{"formula": "HfPdPt₆", "sg": "#123", "xc": "DFT-r2SCAN", "elastic stiffness constant C11 [GPa]": 382, "elastic stiffness constant C12 [GPa]": 155, "elastic stiffness constant C13 [GPa]": 206, "elastic stiffness constant C33 [GPa]": 338, "elastic stiffness constant C44 [GPa]": 107, "elastic stiffness constant C66 [GPa]": 64.5}
{"formula": "YCuSi", "sg": "#194", "xc": "DFT-r2SCAN", "elastic stiffness constant C11 [GPa]": 218, "elastic stiffness constant C12 [GPa]": 53.7, "elastic stiffness constant C13 [GPa]": 71.7, "elastic stiffness constant C33 [GPa]": 115, "elastic stiffness constant C44 [GPa]": 62.4}
{"formula": "CsClO₂", "sg": "#63", "xc": "DFT-r2SCAN", "elastic stiffness constant C11 [GPa]": 31.0, "elastic stiffness constant C12 [GPa]": 13.3, "elastic stiffness constant C13 [GPa]": 20.1, "elastic stiffness constant C22 [GPa]": 19.5, "elastic stiffness constant C23 [GPa]": 8.4, "elastic stiffness constant C33 [GPa]": 32.4}
{"formula": "Ca₂MgAu₂Ga₃", "sg": "#8", "xc": "DFT-r2SCAN", "elastic stiffness constant C44 [GPa]": 54.0, "elastic stiffness constant C55 [GPa]": 32.2, "elastic stiffness constant C66 [GPa]": 30.7, "elastic stiffness constant C15 [GPa]": -0.5, "elastic stiffness constant C25 [GPa]": 6.9, "elastic stiffness constant C35 [GPa]": 7.3}
{"formula": "La₂Pd₄Zn₃Sn", "sg": "#115", "xc": "DFT-r2SCAN", "remark": "elastically unstable", "elastic stiffness constant C11 [GPa]": 121, "elastic stiffness constant C12 [GPa]": 65.3, "elastic stiffness constant C13 [GPa]": 98.7, "elastic stiffness constant C33 [GPa]": 126, "elastic stiffness constant C44 [GPa]": 14.4, "elastic stiffness constant C66 [GPa]": -2.3}
{"formula": "C12H6N18ORb2", "sg": "C2/c", "xc": "r2SCAN+rVV10", "elastic stiffness constant C46 [GPa]": -2.4}
{"formula": "Zr₅FeSb₃", "sg": "#193", "xc": "DFT-r2SCAN", "elastic stiffness constant C11 [GPa]": 220, "elastic stiffness constant C12 [GPa]": 83.6, "elastic stiffness constant C13 [GPa]": 58.3, "elastic stiffness constant C33 [GPa]": 236, "elastic stiffness constant C44 [GPa]": 59.8}
{"formula": "Sc₂PdAg", "sg": "#225", "xc": "DFT-r2SCAN", "elastic stiffness constant C11 [GPa]": 141, "elastic stiffness constant C12 [GPa]": 86.9, "elastic stiffness constant C44 [GPa]": 37.4}
{"formula": "Rh2CuSb", "sg": "I4/mmm", "xc": "DFT-r2SCAN", "elastic stiffness constant C11 [GPa]": 285, "elastic stiffness constant C12 [GPa]": 135, "elastic stiffness constant C13 [GPa]": 184, "elastic stiffness constant C33 [GPa]": 239, "elastic stiffness constant C44 [GPa]": 95.3, "elastic stiffness constant C66 [GPa]": 87.1}
{"formula": "Ba₂HoReO₆", "sg": "#225", "xc": "DFT-r2SCAN", "elastic stiffness constant C11 [GPa]": 266, "elastic stiffness constant C12 [GPa]": 104, "elastic stiffness constant C44 [GPa]": 63.5}
{"formula": "La₆Si₂Te₃Se", "sg": "#12", "xc": "r2SCAN+rVV10", "elastic stiffness constant C46 [GPa]": -10.2}
{"formula": "CaSn2O4", "sg": "Imma", "xc": "DFT-r2SCAN", "elastic stiffness constant C44 [GPa]": 1.4, "elastic stiffness constant C55 [GPa]": 35.6, "elastic stiffness constant C66 [GPa]": 24.6}